Computed values

Formula, Space group, Method, Bulk modulus B [GPa]
monoclinic ZrSnSe2Te2, "P2/m, no. 10", rVV10, 32
orthorhombic Ta6MoRh, "Cmmm, no. 65", hybrid DFT (HSE06), 227
Mg5PdGa, P4/mmm, DFT (PBEsol), 54
orthorhombic BaSrNi2Ru2Ge4, "C222, no. 21", DFT (PBEsol), 75
orthorhombic BaCaCu4Si4N2, "Cmmm, no. 65", hybrid DFT (HSE06), 98
rhombohedral In5Ga2P3Bi4, "R3m, no. 160", DFT (PBEsol), 44
tetragonal Nb3Mo2Rh, "P4/mmm, no. 123", DFT (PBEsol), 233
trigonal Sr3SSe2, "P-3m1, no. 164", DFT (r2SCAN), 47